Simulation summary

aminated monoclinic HfO2(001) slab with 3.8 NH2 and 3.8 OH per nm², both in bridge sites, surface Hf atom (bonded to 6 O, and to F of the adsorbate; 1.6 Å below the adsorbate-free surface's top heavy atom) beside reacted NF3 (split into F2N (on N) and F (on Hf)), adsorbed at an areal density of 0.95/nm²; r2SCAN ΔSCF on r2SCAN+rVV10 geometries (remark: its lab check passed, but had no case like this; the surface is metastable, as it has a lower form; other products may be lower; less sure for a transition metal in a compound); core-level Hf 4f7/2 binding-energy shift (relative to the substrate's own line) 0.22 eV; initial-state part of the Hf 4f7/2 shift (relative to the substrate's own line) 0.02 eV; final-state (screening) part of the Hf 4f7/2 shift (relative to the substrate's own line) 0.20 eV